Task: estimate the r²SCAN result for the (111) surface of La12Ni6Ga [Im-3] (no spin).
Answer: vacuum work function 2.87 eV

Task: estimate the r2SCANh result for CrLi8O6 [P63cm] (remark: the magnetic order is undecided).
Answer: net spin moment 0.00 μB per atom

Q: What does HSE give for OTeZr [P4/nmm]?
A: The calculated minimum direct band gap is 1.52 eV.

Q: What does r²SCAN give for full-Heusler Fe2MnSi?
A: The D_calc is 7.49 g cm⁻³, the E_hull (compound itself excluded from the hull) is 85 meV atom⁻¹, the cohesive energy is 4.49 eV per atom and the density of states at the Fermi energy is 0.58 per eV per atom.

Task: estimate the RPBE result for Fe7W6(0001) [R-3m] (remark: on the W side of (0001), next to Fe and W).
Answer: RPBE dissociative adsorption energy of H2 (adjacent fragments) -1.31 eV

Q: What does OFR2 give for Fe7Co2 [P-3m1]?
A: The maximum local magnetic moment is 2.70 Bohr magnetons, the net magnetization is 2.44 T, the absolute spin polarisation at the Fermi level is 12 % and the energy gain of the FM state over the most stable alternative spin configuration is 100 meV per magnetic atom.

Task: estimate the HSE result for CuGaMg2S4 [I-42m].
Answer: calculated E_gap 2.98 eV

Task: estimate the r2SCAN+rVV10 result for SSe2Sn [P21/m].
Answer: atomic volume 26.0 Å^3/atom

Task: estimate the r²SCAN result for W15CoB16 [C2].
Answer: D_calc 15.17 g cm⁻³, E_hull (compound itself excluded from the hull) 46 meV atom⁻¹, cohesive energy 7.32 eV per atom and density of states at the Fermi energy 0.36 per eV per atom

Task: estimate the r²SCAN result for ordered GaAs0.25P0.75 [P-43m].
Answer: D_calc 4.45 g cm⁻³, E_hull (compound itself excluded from the hull) 6 meV atom⁻¹ and cohesive energy 3.55 eV per atom

Q: What does r²SCAN give for the (101) surface of BiGa2Se4 [P4/nnc]?
A: The γ_surf is 0.36 J/m².

Q: What does HSE give for Ge7O32SnZr8 [I-4]?
A: The net spin moment is 0.00 μB per atom.